PBEsol predicts that MoCoGe (Pnma) (under 4 GPa pressure) has a volume of 12.9 Å³ per atom.
r2SCAN+D3(BJ) gives CuSn3Zn2O6 (Cmm2) a volume of 17.0 Å³ per atom.
PET-MAD-S 1.6 (machine-learned potential) predicts that Cd3Hg4SSe6 (Cm) has a bulk modulus of 48 GPa.
PBEsol gives WRu3O8 (C2/m) (under 5 GPa pressure) a density of states within about 0.4 eV of the Fermi level of 0.542 states/eV per atom.
rSCAN gives 1T-MoS2 (under 1 GPa pressure) a density of states within about 0.2 eV of the Fermi level of 0.398 states/eV per atom and a mean Fermi velocity of 4.024 10⁵ m/s.
r²SCAN predicts that SrSO3 (P21/m) has a density of 3.939 g/cm³, a mean distance to the nearest neighbour of 1.751 Å, a lattice constant a of 4.432 Å, a lattice constant b of 5.274 Å, a lattice constant c of 6.290 Å and a β of the conventional cell of 105.9 °. In experiments on SrSO3 (orthorhombic), the density is 3.9 g/cm³.
SevenNet-l3i5 (machine-learned potential) predicts that Zr4AuCu (I422) has a lowest optical phonon at the zone centre (negative if imaginary) of 56.81 cm⁻¹.
HSE06 gives KTlMnSnI6 (R3) a largest spin moment on one atom of 4.549 μB.
PBEsol gives HfGeO4 (Cmmm) (remark: without LO-TO splitting) a highest zone-center phonon frequency of 800 cm⁻¹.
PBEsol gives Ti8MgPdZn2 (I4/mmm) a formation energy of -0.18 eV per atom.
PBEsol predicts that AlB2-type ZrB2 (uniaxially strained by -1% along [1-100]) has a density of states within about 0.2 eV of the Fermi level of 0.106 states/eV per atom, an energy relative to the unstrained cell of 1.744 meV/atom and a uniaxial stress, positive in tension of -5.646 GPa.
rVV10 predicts that MnI2 (C2/m) (on the lattice of MnAt2) has a net magnetic moment of 0.00 μB per atom.
PET-MAD-S 1.6 (machine-learned potential) gives ordered Rb0.5K0.5PbP (P3m1) a formation energy of -0.42 eV per atom.
rVV10 predicts that C7H7N5O2S (P-1) (under 1.5 GPa pressure) has a lowest optical phonon at the zone centre (negative if imaginary) of 47.78 cm⁻¹.
SCAN predicts that Li3NbS2Se2 (Cmm2) (under biaxial strain of +1.6% in the (100) plane) has a calculated band gap of 2.76 eV.
LAK gives Nb2PtPd3 (Pmm2) (+1.5% biaxial strain in the (100) plane) a density of states within about 0.2 eV of the Fermi level of 0.586 states/eV per atom.
MS1 predicts that Co2Ag2GaSb (P-6m2) has a density of states within about 0.2 eV of the Fermi level of 0.658 states/eV per atom.
r²SCAN gives AgPbSeF (P4/nmm) (under biaxial strain of -1% in the (001) plane) (remark: doubtful: two programs disagree under PBEsol) a mean electron effective mass of 0.68 electron masses.
HISS predicts that C5H5NTe3 (P-1) (under biaxial strain of +1.2% in the (001) plane) has a calculated band gap of 0.97 eV.
PBEsol gives MnGaNO (Pca21) (remark: not the ground state) a largest spin moment on one atom of 4.338 μB and a median energy of the optical transitions of 5.497 eV.
MACE-MPA-0 (machine-learned potential) gives HgGa4P4Te (R3m) a volume of 23.2 Å³ per atom.
r²SCAN predicts that Sc2TaVO8 (Amm2) has a density of 4.553 g/cm³, a mean distance to the nearest neighbour of 1.822 Å, a lattice constant a of 6.534 Å, a lattice constant b of 5.850 Å, a lattice constant c of 8.584 Å and a mean distance from the Ta site to its 4 nearest neighbours of 1.852 Å.
PBEsol gives KCNSe (Pbcm) a density of 2.708 g/cm³, a mean distance to the nearest neighbour of 1.774 Å, a lattice constant a of 6.885 Å, a lattice constant b of 6.697 Å, a lattice constant c of 7.663 Å and a mean distance from the Se site to its first shell of neighbours of 1.788 Å. In the lab, KCNSe (P21/c) shows a density of 2.347 g/cm³.
WC predicts that ordered Mg0.5Zn0.5Se (P4/mmm) has an elastic Debye temperature of 350.2 K.
PBEsol predicts that Pt2NiAgCo8 (P2/m) has a mean distance from the Co site to its 12 nearest neighbours of 2.551 Å.
r²SCAN predicts that Sc2Cu11AuIn2 (I4/mmm) (remark: doubtful: it includes the strain energy of another functional's geometry) has a formation energy of -0.09 eV per atom.
MS-B86bl gives HfSn2Te6 (C2/m) (-1.5% uniaxial deformation along [001], cell otherwise fixed) (remark: doubtful) a density of states within about 0.2 eV of the Fermi level of 0.489 states/eV per atom.
PBEsol predicts that Ta4Ag (I4/m) has a bulk modulus of 189 GPa.
LDA gives Hf2NbTe6 (P-31m) (P-31m-ordered, unlike-pair fraction 67%) a density of states within about 0.4 eV of the Fermi level of 0.545 states/eV per atom.
HSEsol predicts that ordered Hf0.25Zr0.5Ti0.25S2 (C222) has a calculated smallest direct gap of 0.566 eV.
PBEsol gives MnV5B8 (C2) (-1% biaxial strain in the (100) plane) a longest distance from B to its first shell of neighbours of 1.749 Å and a strain normal to the (100) plane of 0.261 %.
r²SCAN gives KLuO2 (P63/mmc) a hole mass (harmonic mean over directions) of 1.292 m_e.